First-principles data

When As on the Te site (As_Te) in ordered SnS0.5SeTe0.5 (space group P3m1) (under -1% of biaxial strain in the (0001) plane (on the ordered crystal's own axes), 1 in 4) is calculated with PBE+D3, the DOS within ~0.4 eV of EF is 0.244 states/eV per atom.

When Se on the N site (Se_N) (site 2 of 4) in ordered Ta0.5Nb0.5N (space group Pmm2) (1 in 12) is calculated with r2SCAN+rVV10, the DOS within ~0.4 eV of EF is 0.107 states/eV per atom.

We ran DFT-PBE on As on the Ge site (As_Ge) (site 2 of 2) in Hf6Ni16Ge7 (space group Fm-3m) (1 in 7) and found that its DOS within ~0.4 eV of EF is 0.568 states/eV per atom.

When Pt4S2Se3Te3 (space group P3m1) is calculated with PBE+D3(BJ) (remark: doubtful: it relaxed to a cell whose proportions differ from the given one's by over 8%), the DOS within ~0.4 eV of EF is 0.321 states/eV per atom.